Computed values

Compound	Symmetry	Functional	Width of the energy range where the principal components of Re ε differ in sign [eV]	Average interband contribution to Im(ε) in the 800–2500 nm range
Mg3Rh4Si	I4/mmm	DFT-r2SCAN	0.00	19
YZn3Ga2	Immm	DFT-r2SCAN	0.00	38